DFT results

Q: What does HISS give for a single oxygen vacancy flanked by 2 N that substitute for 2 O, near the interface of amorphous HfO₂ on amorphous InGa₃Zn₂O₈ (z = 0.7 Å into amorphous InGa₃Zn₂O₈, with z = 0 at interface 1) (remark: one site in one model; the glass itself may hold the carrier; involves a charge at which two N have bonded as N2 or its anion; the defect moves or rebonds away from this site; a nearby site is lower; a lower state of another sort isn't counted; includes a wider rearrangement of the stack; the same calculation in HSE06 missed its lab check)?
A: The trap energy ET − EV for the +6/0 transition, with respect to the a-InGa₃Zn₂O₈ valence band is 3.19 eV.